Simulation summary

With transition-state theory on r2SCAN+rVV10, we obtain for the reaction Ru(EtCp)2 → Ru(EtCp)* + EtCp* (Ru(EtCp)2 = bis(ethylcyclopentadienyl)ruthenium) on bare a-HfO2 (surface cell area 1.19 nm², p = 10 Pa) (remark: this method missed its lab check on sticking probabilities; a lower path may exist; crowded by its periodic images; one patch of a glass that a learned potential made) an Arrhenius activation energy at 250 °C, relative to the adsorbed state of 2.40 eV, a log10 of the first-order pre-exponential factor for reaction of the adsorbed species in s⁻¹ at 250 °C of 13.2, a decadic logarithm of the rate coefficient in s⁻¹ for reaction out of the adsorbed state at 250 °C of -9.9 and a log10(forward TOF / s⁻¹) at 250 °C, without the back reaction of -10.2.